| crystal | space group | case | theory | compression modulus [GPa] | observed |
|---|---|---|---|---|---|
| BaHfPBi | R3m | - | PET-MAD-S 1.6 (machine-learned potential) | 56 | - |
| Sn5S2Se2Te | R-3m, No. 166 | - | PET-OMat-S (machine-learned potential) | 48 | - |
| Pd | Fm-3m | - | PBE | 169 | bulk modulus 180.8 GPa (fcc) |
| Sc3AlN4 | R-3m | - | r2SCAN | 224 | - |
| ZrTaNb5N7 | Cm | - | MACE-MPA-0 (machine-learned potential) | 293 | - |
| Ti3Ta2Al11 | P4mm, No. 99 | - | PET-OMAD-S (machine-learned potential) | 113 | - |
| MnNi2 | P-3m1, No. 164 | - | PET-OMat-S (machine-learned potential) | 178 | - |
| Hf2VRh | P4/mmm | - | MACE-MPA-0 (machine-learned potential) | 147 | - |
| LiPtCd2 | Fm-3m, No. 225 | on the lattice of LiPtIn2 | PBEsol | 85 | - |
| WS3 | Pm-3m, No. 221 | - | PBE | 99 | - |
| HfC | Fm-3m, No. 225 | on the lattice of HfN | PBE | 320 | unstrained HfC (Fm-3m): bulk modulus 241 GPa (298 K) |
| W3MoSe4Te4 | Pmm2 | - | PET-OMat-S+D3(BJ) (machine-learned potential) | 52 | - |
| ScInO3 | R3c, No. 161 | - | PBE | 159 | - |
| MoSiC2 | P6_3mc, No. 186 | - | PET-OMat-S (machine-learned potential) | 202 | - |
| B6N5P | P-6m2, No. 187 | - | GFN1-xTB (tight binding) | 119 | - |
| Mg3SSeTe | P3m1, No. 156 | - | PET-OMat-S (machine-learned potential) | 42 | - |
| V3WSi8 | Immm, No. 71 | - | MACE-MPA-0 (machine-learned potential) | 210 | - |
| PbCaO2 | P-6m2, No. 187 | - | PBEsol | 102 | - |
| Ga4PAs3 | Pmm2, No. 25 | - | r2SCAN | 77 | - |
| CdTe | - | - | LDA | 45 | bulk modulus 42.4 GPa (zincblende) |
| In2PN | P-4m2 | - | MACE-MPA-0 (machine-learned potential) | 77 | - |
| BiF5 | I4/m | - | PBE+D3(BJ) | 18 | - |
| CdZnSeO | I2_12_12_1, No. 24 | - | MACE-MPA-0 (machine-learned potential) | 72 | - |
| W2NbGeSi5 | Cm, No. 8 | - | MACE-MPA-0 (machine-learned potential) | 238 | - |
| Mo4Nb2N3 | C2/m, No. 12 | - | MACE-MPA-0 (machine-learned potential) | 270 | - |
| CsGeClI2 | P4/mmm, No. 123 | - | r2SCAN | 23 | - |
| Au3CuSn4 | P2/m, No. 10 | - | PET-MAD-S 1.6 (machine-learned potential) | 81 | - |
| CoPtNi2 | R-3m, No. 166 | - | EAM (force field) | 183 | - |
| anatase HfO2 | I4_1/amd, No. 141 | - | PBE | 179 | HfO2 (PbCl2 type, Pnma): bulk modulus 340 GPa |
| ilmenite ZnSnO3 | - | - | rigid-ion Morse (force field) | 149 | - |
| wurtzite AlN | P63mc | - | AM05 | 202 | bulk modulus 220 GPa (wurtzite) |
| TiWRuCu | P4mm, No. 99 | - | PET-OMat-S (machine-learned potential) | 194 | - |